Computed values

Calculations on triclinic RhTaF8 [P-1, #2] with r²SCAN+rVV10 yield a calculated density of 5.31 g/cc and a cohesive energy per atom of 4.93 eV/atom.